low-density amorphous InGaZnO4 (5.24 g/cm³), Zn atom (bonded to 4 O; 2.95 Å from the defect) at an O vacancy (charge 0; the missing O was bonded to 1 Ga and 2 Zn; nearest metals Ga at 1.6 Å, Zn at 1.7 Å, Zn at 2.1 Å, Zn at 2.9 Å and Ga at 3.0 Å) | HSE06 on r2SCAN geometries (remark: such values missed their lab check; a learned potential made the glass; includes a lasting rearrangement of the glass) | ⁶⁷Zn quadrupolar coupling constant C_Q -16.3 MHz
amorphous multicomponent oxide with In, Ga and Zn cations in a mole ratio of 5:1:6, Zn atom (bonded to 4 O; 3.05 Å from the defect) at interstitial H (charge -1; as H on metal; nearest metals Zn at 1.7 Å, Zn at 1.8 Å, Zn at 2.7 Å, Zn at 3.1 Å and Zn at 3.2 Å) | LAK on r2SCAN geometries (remark: such values missed their lab check; a learned potential made the glass; usually not the lowest form at this charge) | ⁶⁷Zn quadrupolar coupling constant C_Q -21.8 MHz
amorphous multicomponent oxide with In, Ga and Zn cations in a mole ratio of 1:1:4, Zn atom (bonded to 4 O; 2.47 Å from the defect) at interstitial H (charge +1; as a hydroxyl; nearest metals Zn at 2.3 Å, Zn at 2.4 Å, Zn at 2.5 Å, Zn at 2.6 Å and In at 2.7 Å) | HSE06 on r2SCAN geometries (remark: such values missed their lab check; a learned potential made the glass) | ⁶⁷Zn quadrupolar coupling constant C_Q -18.7 MHz
amorphous indium-zinc oxide (1:1 In:Zn), Zn atom (bonded to 4 O; 2.97 Å from the defect) at an O vacancy (charge +2; the missing O was bonded to 4 In; nearest metals In at 2.1 Å, In at 2.3 Å, In at 2.3 Å, In at 2.6 Å and Zn at 3.0 Å) | LAK on r2SCAN geometries (remark: such values missed their lab check; a learned potential made the glass) | ⁶⁷Zn quadrupolar coupling constant C_Q -13.0 MHz
amorphous indium-zinc oxide (1:3 In:Zn), Zn atom (bonded to 4 O at 1.90 to 2.10 Å), defect-free, quenched sample 3 | r2SCAN with semicore states (remark: such values missed their lab check; a learned potential made the glass; the sign means little, as η is near 1) | ⁶⁷Zn quadrupolar coupling constant C_Q -19.9 MHz
amorphous In-Ga-Zn oxide (In:Ga:Zn = 3:1:2), Zn atom (bonded to 4 O at 1.90 to 2.00 Å), defect-free, quenched sample 1 | r2SCAN with semicore states (remark: such values missed their lab check; a learned potential made the glass) | ⁶⁷Zn quadrupolar coupling constant C_Q -20.9 MHz